We ran LAK on r2SCAN geometries on an O atom (bonded to 1 In and 2 Ga; 3.05 Å from the defect) at an O vacancy (charge 0; the missing O was bonded to 1 In and 2 Ga; nearest metals In at 1.6 Å, Ga at 1.7 Å, Ga at 2.4 Å, Ga at 3.2 Å and Ga at 3.7 Å) in a-InGaO (In:Ga = 1:2) (remark: such values missed their lab check; a learned potential made the glass) and found that its ¹⁷O QCC (C_Q) is 5.52 MHz. When an O atom (bonded to 4 In; 1.79 Å from the defect) at an O vacancy (charge +2; the missing O was bonded to 3 In; nearest metals In at 2.1 Å, In at 2.1 Å, In at 2.7 Å, Zn at 3.0 Å and In at 3.8 Å) in amorphous In-Zn oxide (In:Zn = 5:1) is calculated with LAK on r2SCAN geometries (remark: such values missed their lab check; a learned potential made the glass), the ¹⁷O QCC (C_Q) is 3.67 MHz.